| crystal | space group | case | method | result | measured |
|---|---|---|---|---|---|
| orthorhombic CoLa2O4 | - | - | r²SCAN | a 5.400 Å; lattice constant b 12.75 Å; c-axis lattice parameter 5.552 Å | a = 3.896, c = 12.66 Å (distorted K2NiF4 type, pseudo-tetragonal cell, on the paper's own axes) |
| CrF6Na | Fm-3m | - | SevenNet-l3i5 (machine-learned potential) | modulus of rigidity (Hill average) 5.75 GPa; E_Hill 15.80 GPa; C11 46.19 GPa; C12 8.07 GPa; C44 1.79 GPa; Poisson's ratio (Voigt–Reuss–Hill average) 0.373 | - |
| Cu2MoPt9 | P4/mmm | - | r2SCAN+D3(BJ) | density of states within about 0.4 eV of the Fermi energy 0.903 states/eV per atom | - |
| Ba2V3O9 | P21 | K substituting for Ba (10-fold site), 1 in 4 | AM05 | calculated widest band gap in the vicinity of the Fermi level 1.532 eV; calculated HOMO-LUMO energy gap ΔEHL 0.067 eV | - |
| Ag2AlF5 | Immm | - | HSE | calculated electronic band gap 3.67 eV | - |
| PoSe3 | Im-3m | (001) surface, 17.6 Å film | GGA-PBEsol | calculated electronic band gap 0.00 eV | - |
| Ta4WMn5 | P4/mmm | (101) surface, 11.8 Å film | HSE | electron work function 3.93 eV | - |
| rutile germanium oxide(100) slab | - | 8.9 Å film | HSE06@PBE | CBM depth below vacuum 5.75 eV | - |